Computed values

compound & space group & method & result \\
\hline
AgNiScF₆ & P-31c & r2SCAN+U & EFG V_zz (Ag) -0.35 ×10²¹ V/m²; η_Q(Ag) 0.00; EFG V_zz (Ni) 0.39 ×10²¹ V/m²; η_Q(Ni) 0.00; magnitude of the Ni quadrupole coupling constant 1.53 MHz; maximum nickel nuclear quadrupole resonance (NQR) frequency 0.765 MHz \\
cubic barium titanate & - & r2SCAN meta-GGA & EFG V_zz (Ba) 0.00 ×10²¹ V/m²; EFG V_zz (Ti) 0.00 ×10²¹ V/m²; EFG V_zz (O) 2.92 ×10²¹ V/m²; η_Q(O) 0.00; magnitude of the O quadrupole coupling constant 1.81 MHz; maximum oxygen nuclear quadrupole resonance (NQR) frequency 0.542 MHz \\
BaCe(PO₄)₂ (barium cerium(IV) phosphate) & C2/c & r2SCAN meta-GGA & EFG V_zz (Ba) -9.13 ×10²¹ V/m²; η_Q(Ba) 0.38; magnitude of the Ba quadrupole coupling constant 52.1 MHz; maximum barium nuclear quadrupole resonance (NQR) frequency 26.7 MHz; EFG V_zz (Ce) 12.8 ×10²¹ V/m²; η_Q(Ce) 0.06 \\
CaAg₃Al₂ & Cmmm & r2SCAN meta-GGA & EFG V_zz (Ca) 1.82 ×10²¹ V/m²; η_Q(Ca) 0.44; magnitude of the Ca quadrupole coupling constant 1.80 MHz; maximum calcium nuclear quadrupole resonance (NQR) frequency 0.378 MHz; EFG V_zz (Al) 1.06 ×10²¹ V/m²; η_Q(Al) 0.77 \\
Ho₂GeI₂ & R-3m & r2SCAN+rVV10 & EFG V_zz (Ge) 0.189 ×10²¹ V/m²; η_Q(Ge) 0.00; magnitude of the Ge quadrupole coupling constant 0.896 MHz; maximum germanium nuclear quadrupole resonance (NQR) frequency 0.149 MHz; EFG V_zz (I) 0.97 ×10²¹ V/m²; η_Q(I) 0.00 \\
C5H5BrCuN3O2 & P21/c & r2SCAN+rVV10 & EFG V_zz (Cu) -5.68 ×10²¹ V/m²; η_Q(Cu) 0.47; magnitude of the Cu quadrupole coupling constant 30.2 MHz; maximum copper nuclear quadrupole resonance (NQR) frequency 15.7 MHz; EFG V_zz (Br) 16.8 ×10²¹ V/m²; η_Q(Br) 0.73 \\
CaAg₄In₂ & R-3m & r2SCAN meta-GGA & EFG V_zz (Ca) -1.10 ×10²¹ V/m²; η_Q(Ca) 0.00; magnitude of the Ca quadrupole coupling constant 1.08 MHz; maximum calcium nuclear quadrupole resonance (NQR) frequency 0.232 MHz; EFG V_zz (In) 6.23 ×10²¹ V/m²; η_Q(In) 0.00 \\
Y₃Mg₃Ag₂Zn & P-62m & r2SCAN meta-GGA & EFG V_zz (Y) 3.02 ×10²¹ V/m²; η_Q(Y) 0.15; EFG V_zz (Mg) 0.42 ×10²¹ V/m²; η_Q(Mg) 0.36; magnitude of the Mg quadrupole coupling constant 2.01 MHz; maximum magnesium nuclear quadrupole resonance (NQR) frequency 0.588 MHz \\
TlMnNbTe₃ & P2₁/m & r2SCAN+rVV10 & EFG V_zz (Nb) -4.66 ×10²¹ V/m²; η_Q(Nb) 0.55; magnitude of the Nb quadrupole coupling constant 36.1 MHz; maximum niobium nuclear quadrupole resonance (NQR) frequency 5.87 MHz \\
BaMg(CO3)2 & R-3 & r2SCAN meta-GGA & EFG V_zz (Ba) 4.97 ×10²¹ V/m²; η_Q(Ba) 0.00; magnitude of the Ba quadrupole coupling constant 28.3 MHz; maximum barium nuclear quadrupole resonance (NQR) frequency 14.2 MHz; EFG V_zz (Mg) 0.16 ×10²¹ V/m²; η_Q(Mg) 0.00 \\
Ag₂GeO₃ (silver metagermanate) & Cmc2₁ & r2SCAN meta-GGA & EFG V_zz (Ag) 8.40 ×10²¹ V/m²; η_Q(Ag) 0.85; EFG V_zz (Ge) -8.72 ×10²¹ V/m²; η_Q(Ge) 0.58; magnitude of the Ge quadrupole coupling constant 41.3 MHz; maximum germanium nuclear quadrupole resonance (NQR) frequency 6.70 MHz \\
Y₃Mg₂Zr₂ & Cmmm & r2SCAN meta-GGA & EFG V_zz (Mg) -1.03 ×10²¹ V/m²; η_Q(Mg) 0.42; magnitude of the Mg quadrupole coupling constant 4.97 MHz; maximum magnesium nuclear quadrupole resonance (NQR) frequency 1.44 MHz; EFG V_zz (Zr) 6.15 ×10²¹ V/m²; η_Q(Zr) 0.53 \\
KTi3Si2O(PO4)6 & P-31c & r2SCAN+U & EFG V_zz (K) -2.13 ×10²¹ V/m²; η_Q(K) 0.00; magnitude of the K quadrupole coupling constant 3.10 MHz; maximum potassium nuclear quadrupole resonance (NQR) frequency 1.55 MHz; EFG V_zz (Si) 0.05 ×10²¹ V/m²; η_Q(Si) 0.00 \\
ScSeS & C2/m & r2SCAN meta-GGA & EFG V_zz (Sc) 1.33 ×10²¹ V/m²; η_Q(Sc) 0.04; magnitude of the Sc quadrupole coupling constant 7.08 MHz; maximum scandium nuclear quadrupole resonance (NQR) frequency 1.52 MHz; EFG V_zz (Se) 52.1 ×10²¹ V/m²; η_Q(Se) 0.01 \\
FrCuZrSe3 & Cmcm & r2SCAN+rVV10 & EFG V_zz (Fr) 19.2 ×10²¹ V/m²; η_Q(Fr) 0.85; EFG V_zz (Cu) 1.14 ×10²¹ V/m²; η_Q(Cu) 0.32; magnitude of the Cu quadrupole coupling constant 6.06 MHz; maximum copper nuclear quadrupole resonance (NQR) frequency 3.08 MHz \\
PdSnS₄ & C2/m & r2SCAN+rVV10 & EFG V_zz (Sn) 3.65 ×10²¹ V/m²; η_Q(Sn) 0.95 \\